{"compound": "ordered Cd0.2Hg0.8S", "space_group": "I-4m2", "method": "PBE", "a-axis lattice constant [Å]": 4.238, "lattice constant c [Å]": 29.86, "density ρ [g/cm^3]": 6.656, "average nearest-neighbor distance ⟨dNN⟩ [Å]": 2.590}
{"compound": "YSc2InN4", "space_group": "P4mm", "system": "-2.25% biaxial strain in the (001) plane", "method": "PBEsol", "a-axis lattice constant [Å]": 3.191, "lattice constant c [Å]": 9.507, "density ρ [g/cm^3]": 5.997, "average nearest-neighbor distance ⟨dNN⟩ [Å]": 2.204, "min. Y–1NN distance [Å]": 2.272, "largest Y–ligand distance in the first coordination shell [Å]": 2.510}
{"compound": "TiTaAl6", "space_group": "P4/mmm", "method": "PBE", "a-axis lattice constant [Å]": 3.848, "lattice constant c [Å]": 8.611, "density ρ [g/cm^3]": 5.089, "average nearest-neighbor distance ⟨dNN⟩ [Å]": 2.721}
{"compound": "Ta", "space_group": "Im-3m", "system": "at 3 GPa", "method": "PBEsol", "a-axis lattice constant [Å]": 3.267, "density ρ [g/cm^3]": 17.23, "average nearest-neighbor distance ⟨dNN⟩ [Å]": 2.830, "min. Ta–1NN distance [Å]": 2.830, "largest Ta–ligand distance in the first coordination shell [Å]": 2.830, "relative volume change [%]": -1.368, "measured": "Ta (Im-3m) at ambient pressure: density 16.65 g/cm³ (initial density of shock-compression samples); Ta (body-centered cubic, Im-3m) at ambient pressure: a = 3.303 Å (293 K)"}
{"compound": "Sr2MgIrO6", "space_group": "Fm-3m", "system": "+1% biaxial strain in the (111) plane", "method": "PBE", "a-axis lattice constant [Å]": 7.990, "density ρ [g/cm^3]": 6.353, "average nearest-neighbor distance ⟨dNN⟩ [Å]": 2.128, "min. Sr–1NN distance [Å]": 2.798, "largest Sr–ligand distance in the first coordination shell [Å]": 2.841, "strain perpendicular to the (111) plane [%]": -0.718}
{"compound": "KYCu10", "space_group": "P6/mmm", "method": "PBEsol", "a-axis lattice constant [Å]": 5.048, "lattice constant c [Å]": 8.005, "density ρ [g/cm^3]": 7.177, "average nearest-neighbor distance ⟨dNN⟩ [Å]": 2.539}
{"compound": "InGaAl4P6", "space_group": "C222", "system": "-0.75% uniaxial strain along [010]", "method": "PBEsol", "a-axis lattice constant [Å]": 5.552, "b-axis lattice constant [Å]": 16.41, "lattice constant c [Å]": 5.552, "density ρ [g/cm^3]": 3.139, "average nearest-neighbor distance ⟨dNN⟩ [Å]": 2.376, "min. In–1NN distance [Å]": 2.513}
{"compound": "Ti3CN2", "space_group": "C2/m", "system": "-1% biaxial strain in the (001) plane", "method": "PBEsol", "a-axis lattice constant [Å]": 15.40, "b-axis lattice constant [Å]": 2.966, "lattice constant c [Å]": 5.207, "density ρ [g/cm^3]": 5.428, "average nearest-neighbor distance ⟨dNN⟩ [Å]": 2.098, "min. C–1NN distance [Å]": 2.092}
{"compound": "ordered Sn0.4Ge0.3Si0.3", "space_group": "Imm2", "method": "PBE", "a-axis lattice constant [Å]": 4.242, "b-axis lattice constant [Å]": 4.269, "lattice constant c [Å]": 30.32, "density ρ [g/cm^3]": 4.699, "average nearest-neighbor distance ⟨dNN⟩ [Å]": 2.567, "min. Si–1NN distance [Å]": 2.497}
{"compound": "Nd2Pr2Cr2As5", "space_group": "P-3m1", "method": "PBE", "a-axis lattice constant [Å]": 4.227, "lattice constant c [Å]": 17.64}
{"compound": "LaScTa2O8", "space_group": "Cm", "system": "-1% biaxial strain in the (001) plane", "method": "PBEsol", "a-axis lattice constant [Å]": 14.80, "b-axis lattice constant [Å]": 3.857, "lattice constant c [Å]": 5.530, "density ρ [g/cm^3]": 7.105, "average nearest-neighbor distance ⟨dNN⟩ [Å]": 1.974, "min. La–1NN distance [Å]": 2.393}
{"compound": "MgZnSn2O6", "space_group": "R3", "method": "PBEsol", "a-axis lattice constant [Å]": 5.290, "lattice constant c [Å]": 14.09, "density ρ [g/cm^3]": 6.172, "average nearest-neighbor distance ⟨dNN⟩ [Å]": 2.035, "min. Sn–1NN distance [Å]": 2.032, "largest Sn–ligand distance in the first coordination shell [Å]": 2.147}
{"compound": "24R-SiC", "system": "-0.75% uniaxial strain along [0001]", "method": "LDA", "a-axis lattice constant [Å]": 3.070, "lattice constant c [Å]": 59.73, "density ρ [g/cm^3]": 3.278, "average nearest-neighbor distance ⟨dNN⟩ [Å]": 1.872, "min. Si–1NN distance [Å]": 1.871, "largest Si–ligand distance in the first coordination shell [Å]": 1.878, "measured": "unstrained SiC (21R, R3m): a = 3.073, c = 52.78 Å (300 K); unstrained SiC (α, P63mc): density 3.15 g/cm³ (single crystal, whisker)"}
{"compound": "BaIrAgIn2", "space_group": "I4mm", "system": "-0.5% uniaxial strain along [110]", "method": "r2SCAN", "a-axis lattice constant [Å]": 4.608, "lattice constant c [Å]": 11.93, "density ρ [g/cm^3]": 8.743, "average nearest-neighbor distance ⟨dNN⟩ [Å]": 2.865, "min. Ba–1NN distance [Å]": 3.489, "largest Ba–ligand distance in the first coordination shell [Å]": 3.863}
{"compound": "CoNi3Si4", "space_group": "R3", "method": "PBE", "a-axis lattice constant [Å]": 6.370, "lattice constant c [Å]": 7.741, "density ρ [g/cm^3]": 6.362, "average nearest-neighbor distance ⟨dNN⟩ [Å]": 2.358}
{"compound": "PtNi3GeSi3", "space_group": "Pm", "system": "-0.8% biaxial strain in the (001) plane", "method": "PBE", "a-axis lattice constant [Å]": 5.296, "b-axis lattice constant [Å]": 3.428, "lattice constant c [Å]": 5.884, "density ρ [g/cm^3]": 8.210, "average nearest-neighbor distance ⟨dNN⟩ [Å]": 2.340, "min. Si–1NN distance [Å]": 2.333}
{"compound": "YCuSe2", "space_group": "P21/c", "system": "+3% biaxial strain in the (100) plane", "method": "PBEsol", "a-axis lattice constant [Å]": 6.252, "b-axis lattice constant [Å]": 7.442, "lattice constant c [Å]": 7.187, "density ρ [g/cm^3]": 6.192, "average nearest-neighbor distance ⟨dNN⟩ [Å]": 2.528, "min. Se–1NN distance [Å]": 2.404, "measured": "unstrained YCuSe2 (trigonal, P-3): density 5.57 g/cm³ (X-ray)"}
{"compound": "Sr2CeWS6", "space_group": "P4/mmm", "system": "at 4 GPa", "method": "PBEsol", "a-axis lattice constant [Å]": 4.872, "lattice constant c [Å]": 9.789, "density ρ [g/cm^3]": 4.942, "average nearest-neighbor distance ⟨dNN⟩ [Å]": 2.608, "min. W–1NN distance [Å]": 2.337, "largest W–ligand distance in the first coordination shell [Å]": 2.436}
{"compound": "TaSiC2", "space_group": "P63mc", "system": "at 12 GPa", "method": "PBE", "a-axis lattice constant [Å]": 3.153, "lattice constant c [Å]": 10.93, "density ρ [g/cm^3]": 8.225, "average nearest-neighbor distance ⟨dNN⟩ [Å]": 1.931, "min. C–1NN distance [Å]": 1.898, "largest C–ligand distance in the first coordination shell [Å]": 2.135}
{"compound": "In2TlScBr6", "space_group": "Fm-3m", "system": "at 8 GPa", "method": "PBEsol", "a-axis lattice constant [Å]": 10.48, "density ρ [g/cm^3]": 5.535, "average nearest-neighbor distance ⟨dNN⟩ [Å]": 2.755, "average nearest-neighbor distance at the 12-coordinate In site [Å]": 3.707}
{"compound": "PbSnSSe", "space_group": "R3m", "method": "PBEsol", "a-axis lattice constant [Å]": 4.188, "lattice constant c [Å]": 20.52, "density ρ [g/cm^3]": 6.984, "average nearest-neighbor distance ⟨dNN⟩ [Å]": 2.925}
{"compound": "La4AgHgCu2Sb8", "space_group": "I-42m", "system": "-2% uniaxial strain along [001]", "method": "PBE", "a-axis lattice constant [Å]": 6.326, "lattice constant c [Å]": 20.90, "density ρ [g/cm^3]": 7.803, "average nearest-neighbor distance ⟨dNN⟩ [Å]": 3.028, "min. Cu–1NN distance [Å]": 2.845, "largest Cu–ligand distance in the first coordination shell [Å]": 3.502}
{"compound": "In3PAs2", "space_group": "Pmm2", "system": "+1% biaxial strain in the (001) plane", "method": "r2SCAN", "a-axis lattice constant [Å]": 4.316, "b-axis lattice constant [Å]": 12.95, "lattice constant c [Å]": 5.965, "density ρ [g/cm^3]": 5.232, "average nearest-neighbor distance ⟨dNN⟩ [Å]": 2.606, "min. P–1NN distance [Å]": 2.577}
{"compound": "BaPb3", "space_group": "R-3m", "system": "-2.25% biaxial strain in the (0001) plane", "method": "r2SCAN", "a-axis lattice constant [Å]": 7.227, "lattice constant c [Å]": 26.44, "density ρ [g/cm^3]": 9.482, "average nearest-neighbor distance ⟨dNN⟩ [Å]": 3.358, "min. Pb–1NN distance [Å]": 3.149, "largest Pb–ligand distance in the first coordination shell [Å]": 4.078, "measured": "unstrained BaPb3 (Mg3In type, R-3m): density 9.62 g/cm³ (single crystal, X-ray density, single-crystal X-ray diffraction); unstrained BaPb3 (hR9, R-3m): a = 7.287, c = 25.77 Å"}